First-principles data

According to HSE, a titanium-for-boron substitution in cubic BN [F$\bar{4}$3m] (charge 0, spin 1/2, about D2d symmetry, nucleus: B with 4 N at 1.53 to 1.58 Å, 2.61 Å from the atom with the most spin, mean of 4 alike) (remark: in a test radical the isotropic part was over 25% off the all-electron value) has a principal ¹¹B hyperfine coupling constant of smallest magnitude of -1.59 MHz, a ¹¹B principal hyperfine component A$_2$ (intermediate in magnitude) of 1.96 MHz, a boron-11 HFC principal value (largest in magnitude) of -2.09 MHz and a core-polarization contribution to the ¹¹B isotropic hyperfine coupling constant of -0.10 MHz.
At the HSE level, the boron–phosphorus complex (B$_{C}$–P$_{C}$) in 4H-SiC (4H polytype, charge +1, spin 1/2, on the quasi-cubic site of C and the quasi-cubic site of C, about C1 symmetry, nucleus: B with 4 Si at 1.93 to 2.01 Å, part of the defect and with the most spin) (remark: in a test radical the isotropic part was over 25% off the all-electron value) shows a principal ¹¹B hyperfine coupling constant of smallest magnitude of -10.4 MHz, a ¹¹B principal hyperfine component A$_2$ (intermediate in magnitude) of -11.6 MHz, a boron-11 HFC principal value (largest in magnitude) of 58.7 MHz and a core-polarization contribution to the ¹¹B isotropic hyperfine coupling constant of -30.6 MHz.
According to HSE, the boron–fluorine complex (B$_{Si}$–F$_{i}$) in zinc blende Si$_{0.5}$Ge$_{0.5}$ [F$\bar{4}$3m] (an ordered alloy, charge -1, spin 1/2, about C3v symmetry, nucleus: B with 1 F at 1.43 Å and 3 Ge at 2.14 Å, part of the defect, 3.63 Å from the atom with the most spin) (remark: this charge is never the stable one; probably depends on the cell's size; in a test radical the isotropic part was over 25% off the all-electron value) has a principal ¹¹B hyperfine coupling constant of smallest magnitude of 0.88 MHz, a ¹¹B principal hyperfine component A$_2$ (intermediate in magnitude) of 0.88 MHz, a boron-11 HFC principal value (largest in magnitude) of 3.47 MHz and a core-polarization contribution to the ¹¹B isotropic hyperfine coupling constant of -0.99 MHz.